When Ti diffusion along the Σ7 (21-30)[0001] symmetric tilt grain boundary in hcp Ru is calculated with r²SCAN (remark: this method missed its lab check; may depend on the cell's width), the migration barrier of the Ti interstitial or interstitialcy (along [0001]) is 1.64 eV and the migration barrier of the Ti interstitial or interstitialcy (along [4-510]) is 3.91 eV.